Simulation summary

compound & case & functional & remark & infrared intensity (per cell, field normal to the surface) [km/mol] \\
\hline
hydroxylated α-cristobalite SiO2(101) (single silanols, 4.9 OH/nm²) & band of the O-H stretch of hydrogen-bonded OH bonded to Si (the higher in wavenumber of 2 such; one mode per cell) at the reacting site after the step Hf-O-H* + ZnEt2 → Hf-O-ZnEt* + C2H6 (earlier: HfCl4 binds at O-H and loses Cl as HCl, then H2O replaces the grafted group's Cl with OH, releasing HCl (three times)), 1.6 nm² cell & rev-vdW-DF2 & not checked against measurements; the product may have lower forms & 160 \\
Si(100)-(2×1):H with one H bonded to each Si of every dimer & band of the bend of CH bonded to two C and Hf (the 5th highest in wavenumber of 6 such; 6 modes per cell) at the reacting site after the step Si-H* + Hf(MeCp)2Me(OMe) → Si-Hf(MeCp)2(OMe)* + CH4, 1.2 nm² cell & r²SCAN+rVV10 & not checked against measurements; the product may have lower forms & 6.4 \\
β-Si3N4(0001) surface terminated with 6.0 NH2 and 6.0 NH per nm² & band of the antisymmetric N-H stretch of weakly hydrogen-bonded NH2 bonded to Hf and Si (the higher in wavenumber of 2 such; one mode per cell) at the reacting site after the step N-H* + N-Hf(NH2)3* → (N)2Hf(NH2)2* + NH3 (earlier: HfCl4 binds at N-H and loses Cl as HCl, then NH3 replaces the grafted group's Cl with NH2, releasing HCl (three times)), 1.5 nm² cell & r²SCAN+rVV10 & not checked against measurements; the product may have lower forms & 2.5 \\
Ru(0001), with a quarter layer of O in hcp hollows (2×2) & band of the antisymmetric deformation of CH3 bonded to N (mixed with the umbrella of CH3 bonded to N; the higher in wavenumber of 2 such; 16 modes per cell) at the reacting site after the step Hf(NMe2)4 → Hf(NMe2)3* + NMe2*, 1.0 nm² cell & r²SCAN+rVV10 & not checked against measurements; the product may have lower forms & 12 \\